Relaxed structures from a DFT study of N on C's site next to P on C's site in SiC (P63mc)

They can include metastable forms and reference structures, such as a clean host or a free molecule. Learned potentials proposed many of the starting structures, and made any amorphous part.

A periodic cell (C198NPSi200, charge +1, net moment 1 μB), relaxed in DD-r2SCAN (15.1% exact exchange):
400
Lattice="15.3472 0 0 -7.6736 13.2911 0 0 0 20.0951" pbc="T T T"
Si 3.07 0 -0.002
Si 6.139 0 -0.002
Si 4.604 2.659 -0.001
Si 3.07 5.317 -0.001
Si 6.138 5.317 -0.001
Si 1.536 7.975 -0.001
Si 4.604 7.975 -0.001
Si 7.673 7.975 -0.001
Si -6.14 10.633 -0.002
Si 0 10.633 -0.002
Si 3.07 10.632 -0.002
Si 6.139 10.632 -0.001
C 3.07 0.001 1.883
C 6.139 0.001 1.883
C -1.532 2.658 1.879
C 1.537 2.66 1.88
C 4.604 2.659 1.885
C 7.671 2.659 1.88
C 10.742 2.657 1.88
C -3.069 5.319 1.879
C 0.002 5.318 1.881
C 3.07 5.317 1.885
C 6.138 5.317 1.884
C 9.206 5.318 1.88
C -4.606 7.977 1.879
C -1.532 7.977 1.879
C 1.535 7.975 1.884
C 4.604 7.975 1.884
C 7.673 7.975 1.884
C -6.139 10.632 1.882
C -3.069 10.633 1.882
C 0.001 10.633 1.882
C 3.07 10.632 1.883
C 6.139 10.632 1.883
C -7.673 13.288 1.879
C 1.534 13.289 1.879
C 4.604 13.29 1.881
Si 0.006 1.768 2.497
Si 3.07 1.773 2.509
Si 6.138 1.772 2.509
Si 9.203 1.769 2.499
Si 12.279 1.77 2.5
Si -1.532 4.432 2.497
Si 1.536 4.431 2.507
Si 4.605 4.431 2.511
Si 7.673 4.431 2.509
Si 10.74 4.432 2.499
Si -3.07 7.096 2.497
Si 0.001 7.09 2.507
Si 3.07 7.089 2.511
Si 6.139 7.089 2.511
Si 9.208 7.09 2.508
Si -4.604 9.748 2.508
Si -1.534 9.749 2.507
Si 1.535 9.748 2.51
Si 4.604 9.747 2.511
Si 7.674 9.747 2.51
Si -6.138 12.403 2.507
Si -3.069 12.405 2.508
Si -0.001 12.405 2.508
Si 3.069 12.404 2.507
Si 6.139 12.403 2.507
C 0.013 1.765 4.385
C 3.069 1.773 4.404
C 6.136 1.772 4.401
C 9.198 1.766 4.386
C 12.281 1.772 4.394
C -1.532 4.432 4.391
C 1.535 4.43 4.403
C 4.604 4.431 4.403
C 7.674 4.43 4.402
C 10.742 4.432 4.39
C -3.069 7.103 4.384
C 0 7.09 4.402
C 3.07 7.088 4.403
C 6.139 7.089 4.402
C 9.209 7.089 4.401
C -4.604 9.749 4.399
C -1.534 9.75 4.398
C 1.535 9.748 4.401
C 4.604 9.747 4.402
C 7.674 9.747 4.402
C -6.136 12.403 4.397
C -3.069 12.405 4.399
C -0.002 12.405 4.399
C 3.068 12.405 4.399
C 6.139 12.404 4.399
Si 6.138 0 5.019
Si -1.513 2.649 4.979
Si 10.727 2.65 4.98
Si 1.537 2.658 5.015
Si 4.604 2.659 5.022
Si 7.669 2.657 5.017
Si -3.071 5.337 4.977
Si 0.001 5.319 5.01
Si 3.072 5.317 5.021
Si 6.139 5.317 5.021
Si 9.207 5.318 5.017
Si -4.606 7.98 5.015
Si -1.535 7.982 5.013
Si 1.537 7.977 5.019
Si 4.605 7.975 5.022
Si 7.673 7.975 5.021
Si -6.138 10.633 5.019
Si -3.07 10.635 5.018
Si 0 10.634 5.018
Si 3.07 10.633 5.02
Si 6.139 10.632 5.022
Si -7.669 13.284 5.012
Si -4.602 13.289 5.017
Si 1.531 13.288 5.015
Si 4.603 13.288 5.014
C 3.072 -0.001 6.9
C 6.137 0 6.905
C 12.276 0.001 6.903
C -1.5 2.648 6.873
C 10.724 2.646 6.863
C 1.531 2.659 6.918
C 4.6 2.658 6.908
C 7.671 2.656 6.905
C -3.069 5.344 6.859
C -0.001 5.319 6.915
C 3.069 5.315 6.908
C 6.139 5.316 6.907
C 9.21 5.316 6.91
C -4.603 7.979 6.902
C -1.535 7.981 6.901
C 1.535 7.976 6.906
C 4.604 7.974 6.907
C 7.674 7.974 6.907
C -6.137 10.633 6.904
C -3.069 10.635 6.904
C -0.001 10.635 6.904
C 3.069 10.633 6.907
C 6.14 10.633 6.907
C -7.668 13.286 6.897
C 1.53 13.29 6.902
Si 12.279 3.547 7.302
Si 1.54 0.874 7.527
Si 4.604 0.885 7.534
Si 7.669 0.884 7.533
Si 10.736 0.878 7.525
Si 13.819 0.868 7.52
Si 3.072 3.545 7.542
Si 6.134 3.545 7.534
Si 9.201 3.542 7.526
Si 0.013 3.556 7.497
Si -1.538 6.218 7.519
Si 1.544 6.209 7.53
Si 4.606 6.203 7.536
Si 7.672 6.204 7.536
Si 10.74 6.213 7.525
Si -3.071 8.867 7.532
Si 0.002 8.867 7.532
Si 3.072 8.862 7.534
Si 6.139 8.86 7.536
Si 9.207 8.864 7.533
Si -4.604 11.519 7.534
Si -1.536 11.52 7.534
Si 1.533 11.516 7.533
Si 4.605 11.516 7.536
Si 7.677 11.514 7.538
C 10.716 0.844 9.424
C 13.83 0.824 9.4
C 1.544 0.875 9.409
C 4.603 0.886 9.425
C 7.667 0.882 9.426
C 3.042 3.537 9.433
C 6.119 3.545 9.425
C 9.176 3.541 9.426
N 0.068 3.597 9.384
C -1.51 6.238 9.42
C 1.536 6.196 9.421
C 4.601 6.2 9.426
C 7.673 6.201 9.427
C 10.725 6.241 9.425
C -3.068 8.866 9.425
C 0.009 8.871 9.423
C 3.07 8.856 9.425
C 6.137 8.858 9.426
C 9.201 8.869 9.424
C -4.604 11.518 9.425
C -1.536 11.52 9.426
C 1.529 11.506 9.424
C 4.604 11.513 9.426
C 7.682 11.508 9.428
P 12.376 3.509 9.456
Si 6.135 5.317 10.05
Si 0.011 5.351 10.044
Si 1.538 7.98 10.049
Si 4.604 7.973 10.049
Si 7.671 7.976 10.049
Si -6.14 10.634 10.05
Si -0.002 10.635 10.049
Si 3.069 10.628 10.049
Si 6.143 10.63 10.049
Si -4.597 13.287 10.047
Si 4.602 13.279 10.05
Si 10.569 2.543 10.134
Si 1.53 2.612 10.081
Si 4.59 2.655 10.051
Si 7.637 2.653 10.052
Si 3.073 5.311 10.053
Si 9.202 5.32 10.055
Si -3.071 5.537 10.136
Si -4.619 8.01 10.052
Si -1.519 8.014 10.052
Si -3.07 10.639 10.05
Si -7.652 13.279 10.06
Si -1.541 13.29 10.05
Si 1.511 13.26 10.052
Si -1.179 2.454 10.202
C 3.068 0.003 11.932
C 6.136 -0.001 11.934
C 12.279 0.001 11.931
C 1.548 2.672 11.945
C 4.604 2.659 11.932
C 7.666 2.656 11.936
C 0 5.3 11.911
C 3.071 5.321 11.933
C 6.138 5.317 11.932
C 9.207 5.318 11.934
C -4.606 7.984 11.936
C -1.534 7.981 11.934
C 1.534 7.973 11.929
C 4.604 7.975 11.931
C 7.673 7.976 11.932
C -6.138 10.633 11.933
C -3.07 10.635 11.934
C -0.001 10.633 11.932
C 3.068 10.632 11.931
C 6.138 10.632 11.932
C 1.528 13.286 11.936
C 7.678 13.278 11.941
C 10.715 2.645 11.976
C -1.526 2.662 12.004
C -3.072 5.351 11.978
Si 0.022 1.761 12.566
Si 3.078 1.775 12.568
Si 6.133 1.77 12.565
Si 9.182 1.758 12.594
Si 12.273 1.766 12.577
Si -1.536 4.437 12.582
Si 1.548 4.432 12.57
Si 4.604 4.43 12.564
Si 7.668 4.43 12.565
Si 10.732 4.436 12.575
Si -3.073 7.121 12.596
Si 0.001 7.092 12.557
Si 3.072 7.091 12.562
Si 6.139 7.09 12.562
Si 9.206 7.094 12.565
Si 1.534 9.748 12.562
Si 4.605 9.747 12.561
Si 7.674 9.749 12.562
Si -4.606 9.754 12.567
Si -1.534 9.754 12.567
Si -6.137 12.4 12.568
Si -3.072 12.406 12.564
Si -0.006 12.401 12.567
Si 3.067 12.402 12.564
Si 6.143 12.4 12.566
C -0.001 7.085 14.445
C 3.07 7.089 14.45
C 4.604 9.747 14.45
C 0.01 1.766 14.461
C 3.07 1.771 14.454
C 6.136 1.772 14.453
C 9.199 1.768 14.469
C 12.276 1.769 14.459
C -1.533 4.435 14.46
C 1.533 4.432 14.454
C 4.603 4.43 14.451
C 7.673 4.43 14.453
C 10.743 4.431 14.457
C -3.07 7.099 14.47
C 6.139 7.089 14.45
C 9.209 7.089 14.453
C -4.605 9.749 14.454
C -1.535 9.748 14.453
C 1.534 9.746 14.45
C 7.674 9.747 14.451
C -6.137 12.403 14.455
C -3.07 12.405 14.452
C -0.002 12.404 14.454
C 3.068 12.405 14.452
C 6.138 12.405 14.454
Si 3.07 -0.001 15.076
Si 6.137 0 15.075
Si -1.529 2.654 15.074
Si 1.536 2.655 15.078
Si 4.603 2.658 15.075
Si 7.667 2.659 15.081
Si 10.741 2.656 15.08
Si -3.07 5.32 15.08
Si 0.002 5.318 15.079
Si 3.07 5.318 15.074
Si 6.138 5.317 15.074
Si 9.206 5.318 15.076
Si -4.608 7.981 15.082
Si -1.532 7.979 15.079
Si 1.536 7.974 15.071
Si 4.604 7.975 15.072
Si 7.672 7.976 15.073
Si -6.14 10.633 15.076
Si -3.07 10.634 15.075
Si 0 10.633 15.075
Si 3.069 10.631 15.073
Si 6.139 10.632 15.073
Si -7.671 13.289 15.078
Si 1.532 13.286 15.081
Si 4.604 13.287 15.078
C 3.07 0 16.958
C 6.138 0 16.957
C -1.534 2.658 16.956
C 1.537 2.659 16.959
C 4.604 2.659 16.957
C 7.671 2.659 16.961
C 10.742 2.658 16.959
C -3.07 5.317 16.959
C 0.001 5.318 16.959
C 3.07 5.317 16.956
C 6.138 5.317 16.956
C 9.207 5.317 16.957
C -4.606 7.976 16.961
C -1.532 7.976 16.959
C 1.534 7.974 16.954
C 4.604 7.975 16.955
C 7.673 7.975 16.956
C -6.139 10.633 16.958
C -3.069 10.633 16.957
C 0 10.633 16.957
C 3.069 10.632 16.955
C 6.138 10.632 16.956
C -7.673 13.289 16.96
C 1.534 13.289 16.96
C 4.604 13.29 16.958
Si 1.535 0.886 17.585
Si 4.604 0.887 17.586
Si 7.672 0.886 17.586
Si 10.743 0.885 17.586
Si 13.813 0.885 17.584
Si 0.001 3.544 17.585
Si 3.07 3.545 17.586
Si 6.137 3.546 17.587
Si 9.207 3.545 17.586
Si 12.278 3.544 17.584
Si -1.534 6.204 17.586
Si 1.536 6.203 17.585
Si 4.604 6.203 17.585
Si 7.672 6.203 17.585
Si 10.742 6.204 17.586
Si -3.069 8.862 17.585
Si 0.002 8.862 17.585
Si 3.07 8.86 17.583
Si 6.138 8.861 17.584
Si 9.206 8.862 17.586
Si -4.605 11.519 17.586
Si -1.535 11.519 17.585
Si 1.535 11.517 17.586
Si 4.604 11.517 17.585
Si 7.673 11.518 17.586
C 1.535 0.886 19.474
C 4.604 0.887 19.475
C 7.673 0.886 19.474
C 10.743 0.885 19.474
C 13.812 0.886 19.473
C 0.001 3.545 19.473
C 3.071 3.546 19.474
C 6.137 3.546 19.475
C 9.208 3.545 19.474
C 12.278 3.544 19.473
C -1.534 6.203 19.474
C 1.536 6.203 19.474
C 4.604 6.203 19.474
C 7.672 6.203 19.474
C 10.742 6.203 19.474
C -3.069 8.861 19.474
C 0.002 8.861 19.474
C 3.07 8.86 19.473
C 6.138 8.86 19.474
C 9.207 8.861 19.474
C -4.605 11.519 19.475
C -1.534 11.519 19.474
C 1.535 11.518 19.474
C 4.604 11.518 19.474
C 7.673 11.517 19.474
Si -1.534 2.658 20.089
Si 1.537 2.659 20.091
Si 7.672 2.659 20.092
Si 10.743 2.658 20.09
Si -3.07 5.317 20.09
Si 0.002 5.317 20.091
Si 9.207 5.317 20.092
Si -4.606 7.976 20.091
Si -1.533 7.976 20.091
Si -3.069 10.634 20.093
Si -7.673 13.289 20.091
Si 1.534 13.29 20.091
Si 4.604 13.29 20.091

A periodic cell (C198NPSi200), relaxed in DD-r2SCAN (15.1% exact exchange):
400
Lattice="15.3472 0 0 -7.6736 13.2911 0 0 0 20.0951" pbc="T T T"
Si -0.001 0.001 0.001
Si 3.068 0 -0.001
Si 12.278 0 -0.001
Si -1.535 2.66 0
Si 1.534 2.66 0
Si -0.001 5.317 0
Si -1.535 7.973 0.001
Si 1.534 7.973 0.001
Si 4.604 7.973 -0.002
Si 10.742 7.973 -0.002
Si -6.14 10.632 0
Si -3.07 10.631 -0.001
Si -0.001 10.631 0
Si 3.069 10.631 -0.001
Si 6.139 10.632 0
C -0.001 0.001 1.884
C 3.067 0.001 1.881
C 6.138 0 1.88
C 9.209 0 1.88
C 12.279 0.001 1.881
C -1.535 2.66 1.883
C 1.533 2.66 1.883
C 4.602 2.66 1.879
C 7.673 2.662 1.877
C 10.744 2.66 1.879
C -3.07 5.318 1.883
C -0.001 5.317 1.885
C 3.069 5.318 1.883
C 6.136 5.319 1.877
C 9.21 5.319 1.877
C -4.604 7.975 1.882
C -1.535 7.975 1.885
C 1.534 7.975 1.885
C 4.603 7.975 1.882
C 7.673 7.975 1.881
C -6.14 10.633 1.883
C -3.07 10.632 1.882
C -0.001 10.632 1.883
C 3.069 10.632 1.882
C 6.138 10.633 1.883
Si -0.001 1.774 2.512
Si 3.068 1.773 2.509
Si 6.137 1.775 2.501
Si 9.209 1.775 2.501
Si 12.279 1.773 2.509
Si -1.536 4.432 2.513
Si 1.535 4.432 2.513
Si 4.604 4.433 2.509
Si 7.673 4.439 2.499
Si 10.742 4.433 2.509
Si -3.07 7.089 2.513
Si -0.001 7.089 2.514
Si 3.069 7.089 2.513
Si 6.138 7.09 2.509
Si 9.208 7.09 2.509
Si -4.605 9.747 2.511
Si -1.535 9.747 2.512
Si 1.534 9.747 2.512
Si 4.604 9.747 2.511
Si 7.673 9.747 2.511
Si -6.14 12.405 2.511
Si -3.074 12.404 2.503
Si -0.001 12.404 2.504
Si 3.073 12.404 2.503
Si 6.139 12.405 2.511
C -0.001 1.774 4.402
C 3.067 1.773 4.398
C 6.137 1.776 4.389
C 9.209 1.776 4.389
C 12.279 1.773 4.398
C -1.536 4.432 4.403
C 1.535 4.432 4.403
C 4.604 4.433 4.4
C 7.673 4.447 4.382
C 10.742 4.433 4.4
C -3.07 7.09 4.403
C -0.001 7.09 4.404
C 3.069 7.09 4.403
C 6.138 7.093 4.398
C 9.208 7.093 4.398
C -4.606 9.748 4.4
C -1.535 9.749 4.404
C 1.534 9.749 4.404
C 4.605 9.748 4.4
C 7.673 9.749 4.4
C -6.141 12.406 4.4
C -3.078 12.402 4.39
C -0.001 12.405 4.394
C 3.077 12.402 4.39
C 6.14 12.406 4.4
Si -0.001 0.001 5.022
Si 3.065 0.001 5.018
Si 12.282 0.001 5.018
Si -1.535 2.66 5.023
Si 1.534 2.66 5.023
Si 4.601 2.659 5.016
Si 7.673 2.682 4.985
Si 10.745 2.659 5.016
Si -3.071 5.318 5.025
Si -0.001 5.318 5.025
Si 3.07 5.318 5.025
Si 6.138 5.324 5.02
Si 9.208 5.324 5.02
Si -4.606 7.977 5.023
Si -1.536 7.975 5.024
Si 1.535 7.975 5.024
Si 4.604 7.977 5.023
Si 7.673 7.978 5.021
Si -6.14 10.634 5.022
Si -3.073 10.633 5.02
Si -0.001 10.634 5.022
Si 3.072 10.633 5.02
Si 6.139 10.634 5.022
Si -1.548 13.288 4.992
Si 1.547 13.288 4.992
C -0.001 0.001 6.906
C 3.065 -0.001 6.904
C 12.281 -0.001 6.904
C -1.535 2.66 6.908
C 1.534 2.66 6.908
C 4.601 2.656 6.899
C 7.673 2.695 6.856
C 10.745 2.656 6.899
C -3.071 5.319 6.909
C -0.001 5.318 6.909
C 3.07 5.319 6.909
C 6.139 5.325 6.903
C 9.208 5.325 6.903
C -4.605 7.979 6.905
C -1.535 7.977 6.909
C 1.534 7.977 6.909
C 4.604 7.979 6.905
C 7.673 7.98 6.903
C -6.141 10.635 6.906
C -3.072 10.636 6.906
C -0.001 10.637 6.913
C 3.071 10.636 6.906
C 6.14 10.635 6.906
C -1.551 13.286 6.875
C 1.55 13.286 6.875
Si 7.673 0.909 7.342
Si 1.531 0.888 7.535
Si 4.594 0.888 7.529
Si 10.752 0.888 7.529
Si 13.815 0.888 7.535
Si -0.001 3.546 7.538
Si 3.07 3.547 7.538
Si 12.276 3.547 7.538
Si 6.13 3.555 7.529
Si 9.216 3.555 7.529
Si -1.536 6.203 7.538
Si 1.535 6.203 7.538
Si 4.605 6.209 7.544
Si 7.673 6.211 7.54
Si 10.741 6.209 7.544
Si -3.072 8.861 7.536
Si -0.001 8.86 7.538
Si 3.071 8.861 7.536
Si 6.14 8.862 7.537
Si 9.207 8.862 7.537
Si -4.609 11.519 7.536
Si -1.54 11.519 7.531
Si 1.539 11.519 7.531
Si 4.608 11.519 7.536
Si 7.673 11.52 7.536
C 1.521 0.889 9.427
C 4.554 0.883 9.428
C 10.792 0.883 9.428
C 13.825 0.889 9.427
C -0.001 3.547 9.428
C 3.064 3.546 9.43
C 12.283 3.546 9.43
C 6.073 3.589 9.4
C 9.273 3.589 9.4
C -1.534 6.203 9.427
C 1.533 6.203 9.427
C 4.6 6.222 9.428
C 7.673 6.225 9.424
C 10.746 6.222 9.428
C -3.073 8.855 9.426
C -0.001 8.862 9.428
C 3.072 8.855 9.426
C 6.138 8.866 9.428
C 9.208 8.866 9.428
C -4.611 11.518 9.429
C -1.556 11.49 9.429
C 1.555 11.49 9.429
C 4.61 11.518 9.429
C 7.673 11.521 9.428
P 7.673 1.043 9.51
Si -0.001 0 10.05
Si -1.533 2.663 10.049
Si 1.532 2.663 10.049
Si 4.6 2.667 10.045
Si 10.746 2.667 10.045
Si -0.001 5.318 10.048
Si 3.075 5.324 10.047
Si 12.271 5.324 10.047
Si -4.606 7.976 10.05
Si -1.537 7.972 10.048
Si 1.536 7.972 10.048
Si 4.605 7.976 10.05
Si 6.148 5.333 10.076
Si 9.198 5.333 10.076
Si 7.673 7.981 10.051
Si -3.09 10.609 10.052
Si -0.001 10.627 10.054
Si 3.089 10.609 10.052
Si 6.143 10.63 10.051
Si 9.203 10.63 10.051
Si -1.709 13.197 10.127
Si 1.708 13.197 10.127
Si -4.64 13.288 10.052
Si 4.639 13.288 10.052
Si 7.673 3.195 10.282
C -0.001 0.002 11.935
C 1.541 2.658 11.934
C 4.642 2.658 11.936
C 10.704 2.658 11.936
C 13.805 2.658 11.934
C -3.064 5.315 11.932
C -0.001 5.315 11.932
C 3.063 5.315 11.932
C -4.6 7.99 11.934
C -1.536 7.972 11.933
C 1.535 7.972 11.933
C 4.599 7.99 11.934
C 7.673 7.98 11.938
C -6.141 10.637 11.936
C -3.074 10.63 11.938
C -0.001 10.625 11.936
C 3.073 10.63 11.938
C 6.14 10.637 11.936
C -4.609 13.29 11.939
C 4.608 13.29 11.939
C 6.08 5.365 11.954
C 9.266 5.364 11.954
C -1.56 13.263 11.98
C 1.559 13.263 11.98
N 7.673 2.525 12.078
Si 7.673 4.474 12.376
Si 6.133 1.731 12.603
Si 9.213 1.731 12.603
Si 0 1.772 12.563
Si 3.079 1.771 12.565
Si 12.267 1.771 12.565
Si -1.535 4.432 12.559
Si 1.534 4.432 12.559
Si 4.599 4.446 12.57
Si 10.748 4.446 12.57
Si -3.075 7.088 12.561
Si -0.001 7.087 12.561
Si 3.074 7.088 12.561
Si 6.127 7.106 12.576
Si 9.219 7.106 12.576
Si -4.608 9.747 12.565
Si -1.539 9.74 12.565
Si 1.538 9.74 12.565
Si 4.607 9.747 12.565
Si 7.673 9.748 12.564
Si -6.145 12.405 12.568
Si -3.096 12.385 12.595
Si -0.001 12.384 12.576
Si 3.095 12.385 12.595
Si 6.144 12.405 12.568
C 7.673 4.418 14.376
C 0 1.772 14.452
C 3.07 1.77 14.454
C 6.135 1.763 14.466
C 9.211 1.763 14.466
C 12.276 1.77 14.454
C -1.535 4.43 14.451
C 1.534 4.43 14.451
C 4.6 4.425 14.455
C 10.746 4.425 14.455
C -3.072 7.087 14.452
C 0 7.087 14.451
C 3.071 7.087 14.452
C 6.141 7.094 14.46
C 9.205 7.094 14.46
C -4.607 9.745 14.456
C -1.537 9.745 14.455
C 1.536 9.745 14.455
C 4.606 9.745 14.456
C 7.673 9.749 14.455
C -6.141 12.405 14.456
C -3.079 12.397 14.473
C 0 12.4 14.46
C 3.078 12.397 14.473
C 6.14 12.405 14.456
Si 6.154 5.306 15.044
Si 9.193 5.306 15.044
Si -0.001 0.001 15.076
Si 3.063 -0.001 15.082
Si 12.283 -0.001 15.082
Si -1.535 2.659 15.072
Si 1.534 2.659 15.072
Si 4.599 2.659 15.079
Si 7.673 2.673 15.059
Si 10.747 2.659 15.079
Si -0.001 5.315 15.072
Si 3.07 5.315 15.072
Si 12.276 5.315 15.072
Si -1.537 7.971 15.073
Si 1.536 7.971 15.073
Si 4.607 7.972 15.075
Si 7.673 7.977 15.078
Si 10.74 7.972 15.075
Si -3.074 10.624 15.083
Si -0.001 10.625 15.078
Si 3.073 10.624 15.083
Si 6.14 10.632 15.076
Si 9.206 10.632 15.076
Si -1.538 13.282 15.085
Si 1.537 13.282 15.085
C 7.673 2.659 16.948
C 6.143 5.313 16.941
C 9.203 5.313 16.941
C -0.001 0 16.959
C 3.067 0 16.962
C 12.279 0 16.962
C -1.535 2.658 16.956
C 1.534 2.658 16.956
C 4.603 2.657 16.96
C 10.743 2.657 16.96
C -3.07 5.315 16.956
C -0.001 5.316 16.956
C 3.069 5.315 16.956
C -4.605 7.974 16.958
C -1.535 7.973 16.957
C 1.534 7.973 16.957
C 4.604 7.974 16.958
C 7.673 7.976 16.96
C -6.14 10.633 16.959
C -3.07 10.629 16.963
C -0.001 10.63 16.96
C 3.069 10.629 16.963
C 6.139 10.633 16.959
C -1.536 13.288 16.962
C 1.535 13.288 16.962
Si 1.533 0.887 17.587
Si 4.602 0.886 17.587
Si 7.673 0.888 17.582
Si 10.744 0.886 17.587
Si 13.813 0.887 17.587
Si -0.001 3.545 17.584
Si 3.068 3.545 17.585
Si 6.14 3.546 17.578
Si 9.206 3.546 17.578
Si 12.278 3.545 17.585
Si -1.536 6.201 17.585
Si 1.535 6.201 17.585
Si 4.608 6.199 17.577
Si 7.673 6.2 17.576
Si 10.738 6.199 17.577
Si -3.07 8.856 17.588
Si -0.001 8.857 17.586
Si 3.069 8.856 17.588
Si 6.139 8.86 17.586
Si 9.208 8.86 17.586
Si -4.606 11.517 17.588
Si -1.535 11.515 17.589
Si 1.534 11.515 17.589
Si 4.605 11.517 17.588
Si 7.673 11.519 17.587
C 1.533 0.887 19.476
C 4.603 0.886 19.475
C 7.673 0.887 19.471
C 10.743 0.886 19.475
C 13.813 0.887 19.476
C -0.001 3.545 19.474
C 3.068 3.545 19.474
C 6.138 3.545 19.469
C 9.208 3.545 19.469
C 12.278 3.545 19.474
C -1.535 6.202 19.475
C 1.534 6.202 19.475
C 4.604 6.202 19.469
C 7.673 6.202 19.469
C 10.742 6.202 19.469
C -3.069 8.859 19.476
C -0.001 8.859 19.475
C 3.068 8.859 19.476
C 6.138 8.861 19.475
C 9.208 8.861 19.475
C -4.605 11.519 19.476
C -1.535 11.517 19.476
C 1.534 11.517 19.476
C 4.604 11.519 19.476
C 7.673 11.52 19.476
Si 6.138 0 20.092
Si 9.208 0 20.092
Si 4.603 2.66 20.091
Si 7.673 2.66 20.089
Si 10.743 2.66 20.091
Si -3.071 5.317 20.093
Si 3.07 5.317 20.093
Si 6.138 5.317 20.089
Si 9.208 5.317 20.089
Si 7.673 7.974 20.092
